Simulation summary

## zinc(II) selenide [R3m, no. 160]
DFT (r2SCAN) results
hole mass (in the ab plane): 0.80 m_e
hole mass (along c): 1.3 m_e
experimental value: ZnSe (F-43m): hole mass 0.6 m_e (density-of-states); ZnSe (phase not stated): hole mass 0.6 m_e (300 K, zincblende and wurtzite not distinguished)

## Cs2Hg(NO3)2 [C2/m]
DFT (r2SCAN) results
hole mass (along b): 1.4 m_e
hole mass (along c): 6.9 m_e

## VCaO$_3$ [P$\bar{1}$, no. 2]
r2SCAN+U results
hole mass (at 44° from b): 3.8 m_e
hole mass (at 45° from a): 4.5 m_e
hole mass (at 11° from the normal to the ab plane): 5.5 m_e

## SrB4S7 [Pmn21]
DFT (r2SCAN) results
hole mass (along c): 1.5 m_e
hole mass (along b): 2.6 m_e
hole mass (along a): 3.6 m_e

## CdKPO$_4$ [Cmcm, no. 63]
DFT (r2SCAN) results
hole mass (along c): 1.6 m_e
hole mass (along b): 1.9 m_e
hole mass (along a): 4.1 m_e

## V$_2$TiGaO$_6$ [R3, no. 146]
r2SCAN+U results
hole mass (in the ab plane): 8.0 m_e

## Cd$_2$K$_2$Te$_2$Se [C2/m, no. 12]
r2SCAN+rVV10 results
hole mass (along b): 0.38 m_e
hole mass (at 26° from the normal to the ab plane): 3.0 m_e
hole mass (at 6° from [10−1]): 6.1 m_e

## SnIn$_4$Te$_7$ [Pmn2$_1$, no. 31]
r2SCAN+rVV10 results
hole mass (along a): 0.85 m_e
hole mass (along c): 0.87 m_e
hole mass (along b): 14 m_e

## Bi2CuSbSe5 [Cmc21]
r2SCAN+rVV10 results
hole mass (along a): 0.57 m_e
hole mass (along c): 0.58 m_e
hole mass (along b): 4.6 m_e

## LiHgNpCl6 [P312]
r2SCAN+rVV10 results
hole mass (in the ab plane): 12 m_e
hole mass (along c): 9.1 m_e

## CuBa$_2$Li$_7$N$_4$ [Imm2, no. 44]
DFT (r2SCAN) results
hole mass (along a): 0.56 m_e
hole mass (along b): 20 m_e

## CrBaF$_5$ [C2/c, no. 15]
r2SCAN+U results
hole mass (along a): 17 m_e
hole mass (along b): 28 m_e